Calculated properties

LDA predicts that Al$_{4}$Ge [No. 87] (remark: without LO-TO splitting) has an ω$_{max}$(Γ) of 283 cm^-1. HSE06 predicts that PdMoTiHf [No. 216] (remark: without LO-TO splitting) has an ω$_{max}$(Γ) of 232 cm^-1. PBEsol gives Cd$_{2}$HgS$_{2}$Se [No. 160] (remark: without LO-TO splitting) an ω$_{max}$(Γ) of 280 cm^-1. PBEsol gives Cd2TiSe2S2 [Fmm2] (remark: without LO-TO splitting) an ω$_{max}$(Γ) of 417 cm^-1.